Compound  Symmetry  System  Theory  Remark  Result
As  Pm-3m  -  PBEsol  -  mean carrier speed at the Fermi energy 16.41 10⁵ m/s
rhombohedral PtCoOSe  #160  uniaxial [1-100] strain of +2.25%, laterally clamped  r2SCAN  -  mean carrier speed at the Fermi energy 4.242 10⁵ m/s
AuIn  P4/mmm  -  PBEsol  doubtful  mean carrier speed at the Fermi energy 9.529 10⁵ m/s
face-centered cubic columbium  -  -  r2SCAN  -  mean carrier speed at the Fermi energy 5.242 10⁵ m/s
SnCuO2  P4mm  on the lattice of SnCdO2  PBE+D3(BJ)  -  mean carrier speed at the Fermi energy 2.683 10⁵ m/s
NiCu  P-6m2  -  PBEsol  -  mean carrier speed at the Fermi energy 3.442 10⁵ m/s; relative energy E_rel vs. the CuPt-type polymorph 15.26 meV/atom
hexagonal NaSb  #194  wurtzite input cell  LDA  doubtful  mean carrier speed at the Fermi energy 3.447 10⁵ m/s
SnAl2  I4/mmm  on the lattice of GaAl2  LDA  doubtful  mean carrier speed at the Fermi energy 12.48 10⁵ m/s
cubic PtAg3  #221  -  r2SCAN  -  mean carrier speed at the Fermi energy 9.489 10⁵ m/s
orthorhombic PdAg3  #65  -  PBEsol  doubtful  mean carrier speed at the Fermi energy 8.553 10⁵ m/s
trigonal PbSnBi2  #156  -0.75% (0001) biaxial strain  PBE  doubtful  mean carrier speed at the Fermi energy 5.857 10⁵ m/s
orthorhombic TaTiSi2  #65  -  PBEsol  doubtful  mean carrier speed at the Fermi energy 4.618 10⁵ m/s